r2SCAN+rVV10 run on tricarbonyl(2,3-dimethylbutadiene)ruthenium adsorbed on Ru(0001), with a full layer of H in fcc hollows, molecular adsorption, coverage 0.99 nm⁻² finished: shortest adsorbate-surface H(ads)···Ru(surf) contact (non-bonded) = 3.08 Å